DFT results

K on Ta's site in amorphous TaC, mean over sites
functional: r2SCAN
remark: not checked against measurements; a learned potential made the glass; some hops differ from the host atom's; only 1 site gave a value; sites were chosen for an easy hop of the host's atom
activation energy offset from tantalum self-diffusion by vacancy hopping (migration energy difference minus vacancy binding energy): -2.52 eV